r²SCAN predicts that Sr$_{6}$S$_{5}$Se (space group #12) has a ΔE$_{f}$ of -2.45 eV/atom.
PBEsol predicts that CrFeCo2 (space group C2/m) has an atomic volume of 10.2 Å³ per atom.
HSE06 predicts that Ba2Ir3O8 (space group C2/m) (remark: doubtful: the average over energy may be far from the value at the Fermi level itself, and can even change the other way) has a D(E) averaged from about 0.4 eV below to about 0.4 eV above E$_{F}$ of 0.227 states/eV per atom.
HSE06 predicts that ordered In$_{0.8}$Ga$_{0.2}$P$_{0.8}$Sb$_{0.2}$(100) surface (space group #44) (6.3 Å thin film) (remark: doubtful: it includes the strain energy of another functional's geometry) has a surface formation energy of 0.64 J/m².
HSE06 predicts that a neutral Ga$_{\mathrm{Au}}$ center in LaAuGa$_{2}$ (space group #166) (32-atom supercell) has a D(E) averaged from about 0.4 eV below to about 0.4 eV above E$_{F}$ of 0.369 states/eV per atom.
vdW-DF-C09 predicts that a La$_{\mathrm{Zr}}$ center (site 1 of 2) in ordered Ba$_{0.25}$Sr$_{0.75}$ZrO$_{3}$ (space group #6) (1-in-8 replacement) (remark: doubtful: the moment doesn't fit the electron count, so bands are partly filled on this k-mesh) has a net spin magnetisation per cell of 0.804 Bohr magnetons and a maximum site-projected spin moment of 0.122 Bohr magnetons.
PET-OMat-S (machine-learned potential) gives Ba$_{3}$EuH$_{4}$Cl$_{4}$ (space group #107) a K$_{0}$ of 32 GPa.
LAK gives a neutral O$_{\mathrm{i}}$ center in silica (SiO$_{2}$) (space group #36) (24-atom simulation cell, O-rich chemical potentials) (remark: doubtful: it includes the strain energy of another functional's geometry) a ΔE$_{f}$ of 1.89 eV.
sX-LDA predicts that a neutral V$_{\mathrm{Si}}$ center in Hg$_{4}$SiSe$_{6}$ (space group #9) (44-atom supercell) has a calculated largest energy gap near the Fermi level of 0.632 eV and a calculated electronic gap between occupied and empty levels of 0.632 eV.
HISS gives La substituting for Sr in Sr2CoB2O6 (space group C2/m) (1 in 6) (remark: not the ground state) a calculated electronic gap between occupied and empty levels of 2.983 eV, a net spin magnetisation per cell of 8 Bohr magnetons and a maximum site-projected spin moment of 2.721 Bohr magnetons.
r²SCAN gives a Bi$_{\mathrm{Te}}$ center (site 2 of 6) in CsSiTe$_{3}$ (space group #9) (1-in-24 replacement) a ΔE$_{sub}$ of 0.72 eV.
HSE06 predicts that Rh$_{4}$NiIn$_{5}$(101) surface (space group #123) (9.2 Å thin film) has a calculated E$_{g}$ of 0.00 eV.
HSE06 predicts that a neutral V$_{\mathrm{Cd}}$ center (site 3 of 3) in ordered Cd$_{0.75}$Hg$_{0.25}$Te (space group #156) (32-atom supercell) (remark: doubtful: the moment doesn't fit the electron count, so bands are partly filled on this k-mesh) has a calculated largest energy gap near the Fermi level of 0.777 eV, a calculated electronic gap between occupied and empty levels of 0.000 eV, a net spin magnetisation per cell of 1 Bohr magnetons and a maximum site-projected spin moment of 0.250 Bohr magnetons. In the lab, Cd0.75Hg0.25Te (alloy, F-43m) shows an optical gap of 1.15 eV (film, electrodeposited as x = 0.72, annealed at 300 C with Hg loss, optical absorption).
r²SCAN predicts that the (100) surface of Fe2 Si2 U1 (space group I4/mmm, no. 139) (3.9 Å film) (remark: doubtful) has a calculated E$_{g}$ of 0.00 eV. Experiment gives bulk Fe2 Si2 U1 (ThCr2Si2 type, I4/mmm) a band gap of 0 eV (a metal, no gap).
HSE12s gives the (110) surface of Pt3Ag7 (space group Pmm2) (9.2 Å film) a work function φ of 4.72 eV.
HSE06 gives a Ru$_{\mathrm{Ge}}$ center in ilmenite-type magnesium metagermanate (space group #148) (25% Ru doping) a lattice constant a of 4.993 Å, a c-axis lattice parameter of 13.76 Å, a mean dopant-site bond length (CN = 6) of 1.980 Å and a volumetric strain based on volume per atom of 2.439 %.